First-principles data

ωB97M-V//ωB97X-D3(BJ) gives the product complex of the gas-phase protolysis Ir(MeCp)(chd) + HI → Ir(chd)I + MeCpH (singlet; MeCpH: 1-methylcyclopentadiene, chd: 1,3-cyclohexadiene) (remark: not checked against measurements) an enthalpy at 298 K relative to the separated reactants of -56.0 kJ/mol.

ωB97M-V//ωB97X-D3(BJ) gives the product complex of the gas-phase ligand exchange TaCl5 + Al(N(CH3)2)3 → Ta(N(CH3)2)Cl4 + Al(N(CH3)2)2Cl (S = 0) (remark: not checked against measurements) an enthalpy at 298 K relative to the separated reactants of -233.4 kJ/mol.

PW6B95-D3(BJ)//ωB97X-D3(BJ) predicts that the product complex of the gas-phase silylation Co(acac)2 + SiH4 → Co(SiH3)(acac) + Hacac (quartet; Hacac: acetylacetone (enol), acac: acetylacetonate) (remark: not checked against measurements) has an enthalpy at 298 K relative to the separated reactants of 93.4 kJ/mol.

ωB97M-V//ωB97X-D3(BJ) gives an intermediate of the gas-phase ligand exchange Mo(CH2CHCH2)Cp(CO)2 + AlH3 → MoHCp(CO)2 + AlH2(CH2CHCH2) (singlet state, after bond formation but before bond cleavage) (remark: not checked against measurements) an enthalpy at 298 K relative to the separated reactants of -46.6 kJ/mol.

PW6B95-D3(BJ)//ωB97X-D3(BJ) gives the exit-channel complex of the gas-phase MoCl₅ + SiH(CH₃)₃ → MoHCl₄ + SiCl(CH₃)₃ ligand exchange (doublet state) (remark: not checked against measurements) an enthalpy at 298 K relative to the separated reactants of -82.0 kJ/mol.

ωB97M-V//ωB97X-D3(BJ) predicts that the reactant complex of the gas-phase reaction Ru(cyclo[CHCHCHCHN])(EtCp) + Si(OH)(OSiH3)3 → Ru(EtCp)(OH) + Si(OSiH3)3(cyclo[NCHCHCHCH]) (singlet; second reactant: a molecular model of a lone silanol; surface modeled: silica) (remark: not checked against measurements) has an enthalpy at 298 K relative to the separated reactants of -58.6 kJ/mol.

ωB97M-V//ωB97X-D3(BJ) predicts that the exit-channel complex of the gas-phase Co(CH₂CHCH₂)(CO)₃ + SiH₂Cl₂ → CoH(CO)₃ + SiHCl₂CH₂CHCH₂ ligand exchange (S = 0) (remark: not checked against measurements) has an enthalpy at 298 K relative to the separated reactants of -44.6 kJ/mol.

ωB97M-V//ωB97X-D3(BJ) predicts that the reactant-side complex in the gas-phase protolytic ligand exchange AlF₃ + HN(CH₃)₂ → Al(N(CH₃)₂)F₂ + HF (S = 0) (remark: not checked against measurements) has an enthalpy at 298 K relative to the separated reactants of -187.9 kJ/mol.

PW6B95-D3(BJ)//ωB97X-D3(BJ) gives the gas-phase association complex of HfI₄ and Si(OH)₂(OSiH₃)₂ preceding formation of Hf(OSi(OH)(OSiH₃)₂)I3 with loss of HI (singlet; second reactant: a molecular model of a geminal silanol; surface modeled: silica) (remark: not checked against measurements) an enthalpy at 298 K relative to the separated reactants of -97.9 kJ/mol.

PBE0-D3(BJ)//ωB97X-D3(BJ) gives the reactant adduct in the vapor-phase protolysis step AlH(CH₃)₂ + N₂H₄ → Al(NH₂NH)(CH₃)₂ + H₂ (S = 0) (remark: not checked against measurements) an enthalpy at 298 K relative to the separated reactants of -111.8 kJ/mol.

PW6B95-D3(BJ)//ωB97X-D3(BJ) predicts that the product complex of the gas-phase abstraction WH2Cp2 + Cl → WHCp2 + HCl (doublet state) (remark: not checked against measurements; strong spin-orbit coupling is left out) has an enthalpy at 298 K relative to the separated reactants of -157.1 kJ/mol.

PBE0-D3(BJ)//ωB97X-D3(BJ) predicts that the reactant adduct in the vapor-phase protolysis step WF₆ + N₂H₄ → W(NH₂NH)F₅ + HF (S = 0) (remark: not checked against measurements) has an enthalpy at 298 K relative to the separated reactants of -60.7 kJ/mol.

r2SCAN-D4//ωB97X-D3(BJ) gives the reactant complex of the gas-phase ligand exchange Mo(CH2CHCH2)Cp(CO)2 + AlH3 → MoHCp(CO)2 + AlH2(CH2CHCH2) (S = 0) (remark: not checked against measurements) an enthalpy at 298 K relative to the separated reactants of -64.5 kJ/mol.

ωB97M-V//ωB97X-D3(BJ) gives the product complex of the gas-phase protolysis IrCp(CO)2 + CH3OH → Ir(CH3O)(CO)2 + CpH (S = 0) (remark: not checked against measurements) an enthalpy at 298 K relative to the separated reactants of 61.9 kJ/mol.

ωB97M-V//ωB97X-D3(BJ) predicts that the reactant complex of the gas-phase oxygen transfer Ni(CO)3 + N2O → NiO(CO)3 + N2 (S = 0) (remark: not checked against measurements) has an enthalpy at 298 K relative to the separated reactants of -12.5 kJ/mol.

r2SCAN-D4//ωB97X-D3(BJ) predicts that an intermediate in the gas-phase exchange of ligands between HfCl₄ and AlH(CH₃)₂ to give HfHCl₃ and Al(CH₃)₂Cl (singlet state, after bond formation but before bond cleavage) (remark: not checked against measurements) has an enthalpy at 298 K relative to the separated reactants of -95.6 kJ/mol.

PW6B95-D3(BJ)//ωB97X-D3(BJ) predicts that the pre-reactive complex in the gas-phase insertion reaction of IrH(CO)₄ with SiH₂ to give Ir(SiH₃)(CO)₄ (S = 0) (remark: not checked against measurements) has an enthalpy at 298 K relative to the separated reactants of -65.8 kJ/mol.

ωB97M-V//ωB97X-D3(BJ) gives the reactant complex of the gas-phase reaction HfCp2Cl2 + SiH(OSiH3)3 → Hf(Si(OSiH3)3)CpCl2 + CpH (singlet; second reactant: a molecular model of a hydride; surface modeled: silica) (remark: not checked against measurements) an enthalpy at 298 K relative to the separated reactants of -29.8 kJ/mol.

PBE0-D3(BJ)//ωB97X-D3(BJ) gives the gas-phase encounter complex of Si(CH₃)₃(OCH₃) and Si(O)(OSiH₃)₃ leading to Si(CH₃)₃(OCH₂) and Si(OH)(OSiH₃)₃ (doublet; second reactant: a molecular model of a non-bridging oxygen, which is an Si-O radical; surface modeled: silica) (remark: not checked against measurements) an enthalpy at 298 K relative to the separated reactants of -39.5 kJ/mol.

r2SCAN-D4//ωB97X-D3(BJ) predicts that the precursor complex of the gas-phase Mo(CO)₅ + C₆H₅OH reaction yielding MoH(OC₆H₅)(CO)₅ (singlet; second reactant: a molecular model of a phenolic hydroxyl; surface modeled: an oxidised carbon mask, or a resist) (remark: not checked against measurements) has an enthalpy at 298 K relative to the separated reactants of -83.9 kJ/mol.

r2SCAN-D4//ωB97X-D3(BJ) gives the entrance-channel complex of the gas-phase RuO₄ + Si(NH₂)(OSiH₃)₃ → RuO₃(OSi(OSiH₃)₃)(NH₂) reaction (singlet; second reactant: a molecular model of an amino group on oxide; surface modeled: silicon oxynitride) (remark: not checked against measurements) an enthalpy at 298 K relative to the separated reactants of -20.9 kJ/mol.

r2SCAN-D4//ωB97X-D3(BJ) predicts that the reactant complex (RC) of the oxidative addition CuCl(g) + SiH₂Cl₂(g) → CuH(SiHCl₂)Cl(g) (S = 0) (remark: not checked against measurements) has an enthalpy at 298 K relative to the separated reactants of -107.9 kJ/mol.

PW6B95-D3(BJ)//ωB97X-D3(BJ) gives the gas-phase encounter complex of Si(OCH₃)₃(CH₂CH₂CH₃) and Si(O)(OSiH₃)₃ leading to Si(OCH₃)₃(CH₂CHCH₃) and Si(OH)(OSiH₃)₃ (doublet; second reactant: a molecular model of a non-bridging oxygen, which is an Si-O radical; surface modeled: silica) (remark: not checked against measurements) an enthalpy at 298 K relative to the separated reactants of -48.4 kJ/mol.

ωB97M-V//ωB97X-D3(BJ) predicts that an intermediate of the gas-phase ligand exchange MoO2F2 + AlH3 → MoH(O)2F + AlH2F (singlet, with both the old and the new bonds) (remark: not checked against measurements) has an enthalpy at 298 K relative to the separated reactants of -125.6 kJ/mol.

ωB97M-V//ωB97X-D3(BJ) predicts that the reactant complex of the gas-phase reaction Mo(CO)5 + SiF(OH)(OSiH3)2 → MoH(OSiF(OSiH3)2)(CO)5 (singlet; second reactant: a molecular model of a silanol beside a fluoride; surface modeled: silica) (remark: not checked against measurements) has an enthalpy at 298 K relative to the separated reactants of -84.8 kJ/mol.

ωB97M-V//ωB97X-D3(BJ) predicts that the reactant complex of the gas-phase oxidative addition Ru(CH3)Cp(CO) + SiH2Cl2 → Ru(SiH2Cl)(CH3)CpCl(CO) (S = 0) (remark: not checked against measurements) has an enthalpy at 298 K relative to the separated reactants of -176.4 kJ/mol.

PW6B95-D3(BJ)//ωB97X-D3(BJ) gives an intermediate local minimum on the potential energy surface for the gas-phase addition WOF₄ + BH₃ → WH(BH₂O)F₄ (singlet state, after bond formation but before bond cleavage) (remark: not checked against measurements) an enthalpy at 298 K relative to the separated reactants of -50.8 kJ/mol.

PW6B95-D3(BJ)//ωB97X-D3(BJ) gives the product complex for the gas-phase protonolysis reaction Rh(CH₂CHCH₂)(CO)₂ + HCl → RhCl(CO)₂ + CH₃CHCH₂ (S = 0) (remark: not checked against measurements) an enthalpy at 298 K relative to the separated reactants of -86.5 kJ/mol.

ωB97M-V//ωB97X-D3(BJ) predicts that the reactant complex (RC) for the ligand-exchange reaction AlH(CH₃)₂ + Al(C₂H₅)₃ → Al(C₂H₅)(CH₃)₂ + AlH(C₂H₅)₂ in the gas phase (S = 0) (remark: not checked against measurements) has an enthalpy at 298 K relative to the separated reactants of -89.8 kJ/mol.

PW6B95-D3(BJ)//ωB97X-D3(BJ) gives the reactant complex of the gas-phase ligand exchange Ga(CH3)3 + Al(CH3)2Cl → Ga(CH3)2Cl + Al(CH3)3 (singlet) (remark: not checked against measurements) an enthalpy at 298 K relative to the separated reactants of -61.5 kJ/mol.

r2SCAN-D4//ωB97X-D3(BJ) gives the reactant complex for the gas-phase reaction of MoOF₄ with Si(NH₂)(OSiH₃)₃ to form Mo(OSi(OSiH₃)₃)(NH₂)F₄ (singlet; second reactant: a molecular model of an amino group on oxide; surface modeled: silicon oxynitride) (remark: not checked against measurements) an enthalpy at 298 K relative to the separated reactants of -51.5 kJ/mol.

PW6B95-D3(BJ)//ωB97X-D3(BJ) gives the reactant complex of the gas-phase reaction Hf(CH3O)3Cp + Si(NH2)4 → Hf(CH3O)2(NH2)Cp + Si(NH2)3(OCH3) (singlet; second reactant: a molecular model of an amino group; surface modeled: silicon nitride) (remark: not checked against measurements) an enthalpy at 298 K relative to the separated reactants of -53.8 kJ/mol.